{"formula": "Zn4S3Te", "sg": "Cm", "case": "As substituting for S (site 5 of 6), 1 in 12", "xc": "r2SCAN", "substitution energy [eV]": 2.05}